Computed values

When the gas-phase ion-pair formation e⁻ + HfCl3(StBu) → HfCl3⁻ + StBu⁺ (rearranged) + e⁻ is calculated with ωB97M-V//ωB97X-D3(BJ) (remark: not checked against measurements), the thermodynamic energy threshold E_thr at 0 K is 8.92 eV.
When Ti on In's site near the interface of amorphous HfO2 on amorphous In2O3 (3.0 Å into the amorphous In2O3 from interface 1) is calculated with hybrid DFT (HSE06) (remark: one site in one model; the glass itself may hold the carrier; this method missed its lab check), the (+3/+1) charge transition level above the VBM of amorphous In2O3 is 1.43 eV.
When the reaction AlCl2(NCO)(g) → AlCl(NCO)(g) + Cl(g) is calculated with ωB97M-V//ωB97X-D3(BJ) (remark: not checked against measurements), the bond dissociation energy D_0 is 5.10 eV.
We ran r2SCAN+rVV10 on polar orthorhombic (Pca21) ZrO2 with Gd on 12.5% of the cation sites and Nb on 12.5% of the cation sites (stress-free, one quasi-random Zr24Gd4Nb4O64 cell, uniform polarization reversal with oxygen crossing the cation planes, through Pbcm) and found that its mean anion displacement relative to the cations is 0.714 Å and its effective anion charge averaged over the switching path is -2.01 e.
We ran harmonic transition-state theory on RPBE//rev-vdW-DF2 on the reaction CNH2* → CNH* + H* on Si-terminated tetragonal WSi2(112) (remark: the surface itself rearranges) and found that its decadic logarithm of the forward rate coefficient in s⁻¹ at 200 °C is 4.0, its decadic logarithm of the forward rate coefficient in s⁻¹ at 300 °C is 5.5, its decadic logarithm of the forward rate coefficient in s⁻¹ at 400 °C is 6.7 and its log10 of the reverse rate constant in s⁻¹ at 300 °C, per site at unit coverages is 4.6.
We ran RPBE//rev-vdW-DF2 on the reaction 1/2 [RuF5]2(g) + 5/4 [AlH(CH3)2]2(g) → Ru(s) + 5/2 Al(CH3)2F(g) + 5/2 HF(g) (remark: this method missed its lab check, putting depositions too far uphill) and found that its reaction energy (electronic) is -6.28 eV, its reaction free energy at 200 °C with each gas at 1 bar is -8.68 eV, its reaction free energy at 300 °C with each gas at 1 bar is -9.19 eV and its reaction free energy at 400 °C with each gas at 1 bar is -9.69 eV.
We ran ωB97M-V//ωB97X-D3(BJ) on gaseous Ge(SiH3)3 (name: tris(silyl)germanium) and found that its energy change on structural relaxation of the cation after vertical ionization is -0.56 eV and its ΔE_relax (anion, neutral geometry → anion geometry) is -0.89 eV.
When the aqueous reaction H2O + Si(OH)(PH2)(SiH3)2 → Si(OH)2(PH2)(SiH3) + SiH4 (undissociated molecules at 1 mol/L in pure water, no explicit solvent) is calculated with ωB97M-V/C-PCM//B3LYP-D4 (remark: checked against only a few measurements), the reaction Gibbs energy Δ_rG at 25 °C is -111.3 kJ/mol.
When AlH(CH3)I adsorbed on the Al-terminated θ-CuAl2(001) surface is calculated with RPBE//rev-vdW-DF2 (remark: the same calculation in rev-vdW-DF2 missed its lab check), the binding energy to the surface (negative if bound) is -1.25 eV and the E_form using solid Al and CH4, HI and H2 gases as references is -1.14 eV.
We ran DFT (r2SCAN) on As at the N position adjacent to interstitial Ga in wurtzite GaN (in the q = +3 charge state) (remark: such values missed their lab check) and found that its initial-state contribution to the N 1s XPS binding-energy shift from the pristine crystal, averaged over 2 atoms 2.4 Å from the defect centre is 1.94 eV, its initial-state contribution to the N 1s XPS binding-energy shift from the pristine crystal, averaged over 2 atoms 2.7 Å from the defect centre is 1.47 eV, its N 1s initial-state CLS (binding-energy scale, perfect-crystal reference) of one atom at a distance of 3.1 Å from the defect centre is 1.99 eV and its N 1s initial-state CLS (binding-energy scale, perfect-crystal reference) of one atom at a distance of 4.5 Å from the defect centre is 0.92 eV.
When a Co interstitial in zinc-blende InP is calculated with r2SCAN+rVV10, the distance between Co and its nearest neighbor P in the +2 charge state is 2.43 Å and the distance between Co and its nearest neighbor P in the +1 charge state is 2.30 Å.
When an adlayer of Al(CH3) on Co(0001) (0.85 nm² cell) is calculated with RPBE//rev-vdW-DF2 (remark: not checked against measurements; the surface itself rearranges; at best metastable in rev-vdW-DF2; a forced packing, past saturation), the integral formation energy per adsorbate at 12.9 nm⁻², Al(s)/CH4(g)/H2(g) references is 1.14 eV.